First-principles data

GGA-PBEsol run on GaAlP2 (R-3m), +1% biaxial strain in the (0001) plane finished: lowest zone-center optical phonon frequency (negative if imaginary) = 57.85 1/cm
HSE06+D3 run on monoclinic magnesium metagermanate (MgGeO₃) (P2₁/m), +1.2% biaxial strain in the (001) plane finished: cell length a = 5.587 Å, unit-cell parameter b = 3.010 Å, unit-cell parameter c = 7.387 Å, crystal density = 3.925 g/cc, average nearest-neighbor distance ⟨d_NN⟩ = 1.791 Å, smallest first-neighbour distance of oxygen = 1.720 Å [experimental value: unstrained MgGeO3 (ilmenite, R-3): density 4.97 g/cm³]
r²SCAN run on monoclinic Ge3 Pb1 Si3 Sn1 (Pm), +0.8% biaxial strain in the (001) plane finished: mean atomic volume = 25 Å3/atom
GGA-PBEsol run on orthorhombic Pt1 Rb2 S2 (Immm), on the lattice of K2PtS2 finished: static ε_r = 8